Calculated properties

[r²SCAN-D4//ωB97X-D3(BJ)] gas-phase electron–HfCl2Br2 collision process yielding the HfClBr2⁺ fragment ion, a neutral Cl atom and 2 free electrons (remark: not checked against measurements): thermodynamic threshold (T = 0 K) = 12.88 eV
[B2GP-PLYP-D3(BJ)//ωB97X-D3(BJ)] gas-phase dissociative ionization e⁻ + AlHPh → AlH⁺ + Ph + 2 e⁻ (remark: not checked against measurements): thermodynamic threshold (T = 0 K) = 10.62 eV
[PBE0-D3(BJ)//ωB97X-D3(BJ)] gas-phase electron-impact dissociative ionization GeCl3Br + e⁻ → Br⁺ + GeCl3 + 2e⁻ (remark: not checked against measurements): thermodynamic threshold (T = 0 K) = 14.90 eV
[ωB97M-V//ωB97X-D3(BJ)] gas-phase electron–RuOI collision process yielding the RuI⁺ fragment ion, a neutral O atom and 2 free electrons (remark: not checked against measurements; a ground state's spin is unsure): thermodynamic threshold (T = 0 K) = 12.39 eV
[CCSD(T)//ωB97X-D3(BJ)] Cl⁻ formation from gas-phase CoCl by electron attachment with loss of atomic Co (remark: not checked against measurements; spin-contaminated): thermodynamic threshold (T = 0 K) = 0.42 eV
[PBE0-D3(BJ)//ωB97X-D3(BJ)] dissociative electron capture by gaseous RuCl2(CO) to form the RuCl2⁻ anion and neutral CO (remark: not checked against measurements): thermodynamic threshold (T = 0 K) = -1.02 eV
[PBE0-D3(BJ)//ωB97X-D3(BJ)] gas-phase dissociative ionization e⁻ + MoCp(OH) → Mo(OH) + Cp⁺ + 2 e⁻ (remark: not checked against measurements): thermodynamic threshold (T = 0 K) = 12.20 eV
[PBE0-D3(BJ)//ωB97X-D3(BJ)] the gas-phase dissociative electron attachment e⁻ + c-C4F6 → C4F5⁻ (SMILES F[C]1C(F)=C(F)C1(F)F) + F, parent molecule: hexafluorocyclobutene (remark: not checked against measurements): thermodynamic threshold (T = 0 K) = 2.82 eV
[r²SCAN-D4//ωB97X-D3(BJ)] gas-phase electron-impact dissociative ionization RuOBr + e⁻ → Br⁺ + RuO + 2e⁻ (remark: not checked against measurements; a ground state's spin is unsure): thermodynamic threshold (T = 0 K) = 15.03 eV
[PBE0-D3(BJ)//ωB97X-D3(BJ)] the gas-phase dissociative electron attachment e⁻ + SiHMeCl → SiHMe⁻ + Cl (remark: not checked against measurements): thermodynamic threshold (T = 0 K) = 3.10 eV
[B2GP-PLYP-D3(BJ)//ωB97X-D3(BJ)] gas-phase ion-pair formation e⁻ + Cu(dmap) → Cu⁻ + dmap⁺ (rearranged) + e⁻, dmap: 1-dimethylamino-2-propoxo (remark: not checked against measurements): thermodynamic threshold (T = 0 K) = 6.84 eV
[ωB97M-V//ωB97X-D3(BJ)] the gas-phase dissociative electron attachment e⁻ + GeHMeCl2 → GeHMeCl⁻ + Cl (remark: not checked against measurements): thermodynamic threshold (T = 0 K) = 2.03 eV